Calculations on the elementary step SiF<sub>2</sub>* + * → SiF* + F* on Ru(0001) with r2SCAN+rVV10//rev-vdW-DF2 (remark: the same calculation in rev-vdW-DF2 missed its lab check) yield an activation energy from the adsorbed reactant of 1.07 eV and a transition-state level on the energy profile, with the gas-phase reactant as zero of -2.23 eV.